| crystal | space group | system | experiment | theory | result |
|---|---|---|---|---|---|
| rock-salt tin telluride | - | - | density = 6.445 g/cm³ (β, cubic), cohesive energy = 568 kJ/mol (heats of formation) | r²SCAN | density 6.33 g/cm³; energy above competing phases -47 meV/atom; cohesive energy 3.03 eV/atom |
| orthorhombic HfONH | Pnma | - | - | r²SCAN | density 9.41 g/cm³; cohesive energy 6.11 eV/atom |
| cubic Cs₂AuInF₆ | Fm3̄m | - | - | r²SCAN | density 6.04 g/cm³; energy above competing phases 137 meV/atom; cohesive energy 3.68 eV/atom |
| orthorhombic CaLu₂O₄ | Cmcm | - | CaLu2O4 (CaFe2O4 type, Pnma): density = 8.09 g/cm³ (single crystal, X-ray diffraction) | GGA-PBE | density 7.88 g/cm³; energy above competing phases 50 meV/atom; cohesive energy 6.56 eV/atom |
| triclinic Li₂Fe₃O₅ | P1̄ | - | - | r²SCAN | density 4.77 g/cm³; cohesive energy 4.92 eV/atom; states at Fermi level 0.06 per eV per atom |
| orthorhombic nickel chloride (NiCl₂) | Pnnm | - | NiCl2 (R-3m): density = 3.55 g/cm³ | r2SCAN+U | density 3.70 g/cm³; energy above competing phases 69 meV/atom |
| monoclinic CsFeCrF₇ | P2₁ | - | - | r2SCAN+rVV10 | density 4.27 g/cm³; energy above competing phases 12 meV/atom; cohesive energy 4.53 eV/atom |
| orthorhombic BaHfSe₃ | Cmc2₁ | - | - | r2SCAN+rVV10 | density 6.56 g/cm³; energy above competing phases 61 meV/atom; cohesive energy 5.29 eV/atom; states at Fermi level 0.01 per eV per atom |
| monoclinic LaSn₂IBr₆ | P2₁ | - | - | r2SCAN+rVV10 | density 5.02 g/cm³; energy above competing phases 41 meV/atom; cohesive energy 3.49 eV/atom |
| hexagonal TiCo₃B₂ | P6/mmm | - | - | GGA-PBE | density 6.95 g/cm³; energy above competing phases 75 meV/atom; cohesive energy 5.94 eV/atom; states at Fermi level 0.53 per eV per atom |
| LiSr2ReO6 | P21/c | - | - | r²SCAN | density 6.31 g/cm³; cohesive energy 5.55 eV/atom |
| orthorhombic Ba₂SrCl₆ | Immm | - | - | r²SCAN | density 3.37 g/cm³; energy above competing phases 6 meV/atom; cohesive energy 4.43 eV/atom |
| tetragonal Sr₂CoO₃Cl | I4mm | - | - | r2SCAN+U | density 4.45 g/cm³; energy above competing phases 28 meV/atom |
| KScBr4 | C2/c | - | - | r²SCAN | density 3.22 g/cm³; energy above competing phases 37 meV/atom; cohesive energy 3.65 eV/atom |
| Si2H6Te | Pnn2 | - | - | r2SCAN+D4 | density 2.10 g/cm³; energy above competing phases 8 meV/atom |
| monoclinic NaNiTc₂O₆ | C2/m | - | - | r2SCAN+U | density 4.79 g/cm³; energy above competing phases 115 meV/atom |
| tetragonal VMo₂Si₆ | I4/mmm | spin-unpolarized | - | r²SCAN | density 5.80 g/cm³; cohesive energy 5.33 eV/atom; states at Fermi level 0.23 per eV per atom |
| monoclinic Li₅Cr₃O₈ | C2 | - | - | r²SCAN | density 3.97 g/cm³; energy above competing phases 22 meV/atom; cohesive energy 4.86 eV/atom |
| cubic LiMg₂Ag | Fm3̄m | - | - | r²SCAN | density 3.70 g/cm³; cohesive energy 2.16 eV/atom; states at Fermi level 0.32 per eV per atom |
| tetragonal BaAl₂Ge₂ | I4/mmm | - | - | r²SCAN | density 4.70 g/cm³; energy above competing phases 11 meV/atom; cohesive energy 3.88 eV/atom; states at Fermi level 0.19 per eV per atom |
| rhombohedral octalithium stannate (Li₈SnO₆) | R3̄ | - | - | r²SCAN | density 3.45 g/cm³; energy above competing phases -18 meV/atom; cohesive energy 4.23 eV/atom |
| CsBF4 | F-43m | - | CsBF4 (barite type, Pnma): density = 3.305 g/cm³ | GGA-PBE | density 2.97 g/cm³; energy above competing phases 15 meV/atom; cohesive energy 4.96 eV/atom |
| L10 MnPd | P4/mmm | - | - | r²SCAN | density 9.12 g/cm³; cohesive energy 4.21 eV/atom; states at Fermi level 0.115 per eV per atom |
| rhombohedral Ge₂O₃Cl₂ | R3̄ | - | - | r2SCAN+D4 | density 3.19 g/cm³; energy above competing phases 94 meV/atom |